LiRh₂Si₂ in #127 by HSE06+SOC => undoped electrical conductivity over relaxation time along the a axis at 300 K 380 ×10¹⁸ per Ω m s, undoped electrical conductivity over relaxation time along the a axis at 600 K 380 ×10¹⁸ per Ω m s, undoped electrical conductivity over relaxation time along the a axis at 900 K 390 ×10¹⁸ per Ω m s, relaxation-time-normalized electrical conductivity of the undoped crystal parallel to the c axis at 300 K 500 ×10¹⁸ per Ω m s, relaxation-time-normalized electrical conductivity of the undoped crystal parallel to the c axis at 600 K 500 ×10¹⁸ per Ω m s, relaxation-time-normalized electrical conductivity of the undoped crystal parallel to the c axis at 900 K 500 ×10¹⁸ per Ω m s
TmH₃ in #165 by HSE06 => undoped electrical conductivity over relaxation time along the a axis at 300 K 0.088 ×10¹⁸ per Ω m s, undoped electrical conductivity over relaxation time along the a axis at 600 K 0.71 ×10¹⁸ per Ω m s, undoped electrical conductivity over relaxation time along the a axis at 900 K 1.8 ×10¹⁸ per Ω m s, relaxation-time-normalized electrical conductivity of the undoped crystal parallel to the c axis at 300 K 0.089 ×10¹⁸ per Ω m s, relaxation-time-normalized electrical conductivity of the undoped crystal parallel to the c axis at 600 K 0.71 ×10¹⁸ per Ω m s, relaxation-time-normalized electrical conductivity of the undoped crystal parallel to the c axis at 900 K 1.8 ×10¹⁸ per Ω m s
BaYCuSeS₂ in #63 by HSE06+SOC => intrinsic conductivity normalised by the relaxation time τ at 900 K 2.6e-05 ×10¹⁸ per Ω m s
LaAgSnTe3 in P21/m by r2SCAN+SOC (remark: The undoped crystal's own electrons and holes change the coefficient by 10 μV/K or more up to 10¹⁸ per cm³ at 900 K, and the second set's often at heavier doping and lower temperature too. Those values hang on the gap, and on giving electrons and holes the same relaxation time. r2SCAN usually makes a gap too narrow. HSE06 gives these bands a gap of 1.10 eV) => ratio of electrical conductivity to relaxation time along the highest-conductivity axis at 600 K without doping 0.00094 ×10¹⁸ per Ω m s, ratio of electrical conductivity to relaxation time along the highest-conductivity axis at 900 K without doping 0.034 ×10¹⁸ per Ω m s, second-highest principal conductivity over scattering time at 600 K without doping 0.00050 ×10¹⁸ per Ω m s, second-highest principal conductivity over scattering time at 900 K without doping 0.018 ×10¹⁸ per Ω m s, undoped electrical conductivity over relaxation time along the third principal axis at 600 K 0.00025 ×10¹⁸ per Ω m s, undoped electrical conductivity over relaxation time along the third principal axis at 900 K 0.0098 ×10¹⁸ per Ω m s
4H-SnSe₂ by HSE06+SOC => undoped electrical conductivity over relaxation time along the a axis at 600 K 0.00071 ×10¹⁸ per Ω m s, undoped electrical conductivity over relaxation time along the a axis at 900 K 0.037 ×10¹⁸ per Ω m s, relaxation-time-normalized electrical conductivity of the undoped crystal parallel to the c axis at 600 K 0.00057 ×10¹⁸ per Ω m s, relaxation-time-normalized electrical conductivity of the undoped crystal parallel to the c axis at 900 K 0.028 ×10¹⁸ per Ω m s
Sb₂Te₃ in #12 by r2SCAN+SOC (remark: The undoped crystal's own electrons and holes change the coefficient by 10 μV/K or more up to 10¹⁹ per cm³ at 600 K and up to 10²⁰ at 900 K, and the second set's often at heavier doping and lower temperature too. Those values, of which some even have their sign reversed, hang on the gap, and on giving electrons and holes the same relaxation time. r2SCAN usually makes a gap too narrow. HSE06 gives these bands a gap of 0.38 eV) => ratio of electrical conductivity to relaxation time along the highest-conductivity axis at 300 K without doping 0.029 ×10¹⁸ per Ω m s, ratio of electrical conductivity to relaxation time along the highest-conductivity axis at 600 K without doping 0.86 ×10¹⁸ per Ω m s, ratio of electrical conductivity to relaxation time along the highest-conductivity axis at 900 K without doping 3.3 ×10¹⁸ per Ω m s, second-highest principal conductivity over scattering time at 300 K without doping 0.021 ×10¹⁸ per Ω m s, second-highest principal conductivity over scattering time at 600 K without doping 0.62 ×10¹⁸ per Ω m s, second-highest principal conductivity over scattering time at 900 K without doping 2.5 ×10¹⁸ per Ω m s
CdGeAsP in #9 by r2SCAN+SOC (remark: The undoped crystal's own electrons and holes change the coefficient by 10 μV/K or more up to 10¹⁸ per cm³ at 900 K, and the second set's often at heavier doping and lower temperature too. Those values hang on the gap, and on giving electrons and holes the same relaxation time. r2SCAN usually makes a gap too narrow. HSE06 gives these bands a gap of 1.06 eV) => ratio of electrical conductivity to relaxation time along the highest-conductivity axis at 600 K without doping 0.0058 ×10¹⁸ per Ω m s, ratio of electrical conductivity to relaxation time along the highest-conductivity axis at 900 K without doping 0.088 ×10¹⁸ per Ω m s, second-highest principal conductivity over scattering time at 600 K without doping 0.0043 ×10¹⁸ per Ω m s, second-highest principal conductivity over scattering time at 900 K without doping 0.070 ×10¹⁸ per Ω m s, undoped electrical conductivity over relaxation time along the third principal axis at 600 K 0.0043 ×10¹⁸ per Ω m s, undoped electrical conductivity over relaxation time along the third principal axis at 900 K 0.070 ×10¹⁸ per Ω m s
ordered Mg₀.₅Hg₀.₅Se in #160 by r2SCAN+SOC (remark: The undoped crystal's own electrons and holes change the coefficient by 10 μV/K or more up to 10¹⁸ per cm³ at 600 K and up to 10¹⁹ at 900 K, and the second set's often at heavier doping and lower temperature too. Those values, of which some even have their sign reversed, hang on the gap, and on giving electrons and holes the same relaxation time. r2SCAN usually makes a gap too narrow. HSE06 gives these bands a gap of 1.00 eV) => undoped electrical conductivity over relaxation time along the a axis at 300 K 1.6e-05 ×10¹⁸ per Ω m s, undoped electrical conductivity over relaxation time along the a axis at 600 K 0.015 ×10¹⁸ per Ω m s, undoped electrical conductivity over relaxation time along the a axis at 900 K 0.18 ×10¹⁸ per Ω m s, relaxation-time-normalized electrical conductivity of the undoped crystal parallel to the c axis at 300 K 8.5e-06 ×10¹⁸ per Ω m s, relaxation-time-normalized electrical conductivity of the undoped crystal parallel to the c axis at 600 K 0.0083 ×10¹⁸ per Ω m s, relaxation-time-normalized electrical conductivity of the undoped crystal parallel to the c axis at 900 K 0.10 ×10¹⁸ per Ω m s